Formula	Symmetry	Method	Remark	Highest zone-center phonon frequency [cm⁻¹]
ScMoN3	Cmcm	GGA-PBEsol	without LO-TO splitting	911